DFT results

N absorbed interstitially just under the Al-terminated RuAl(100) surface, N in its lowest-energy position at 2.15–4.3 Å depth, 1.4 atoms nm⁻² by rev-vdW-DF2 -> vertical offset of N above the highest atoms of the clean substrate -4.24 Å, r(N–nearest Al) 1.82 Å, r(N–nearest Ru) 2.12 Å, partial charge on N from Bader analysis -1.65 e
substitutional N at a site 3.8 Å below the Ir(100) surface, N displaced from the lattice site after relaxation by rev-vdW-DF2 (remark: the real surface reconstructs, unlike this one) -> vertical offset of N above the highest atoms of the clean substrate -3.17 Å, N displacement from the ideal lattice site 1.04 Å, r(N–nearest Ir) 1.99 Å, partial charge on N from Bader analysis -0.69 e, maximum host-atom displacement 0.06 Å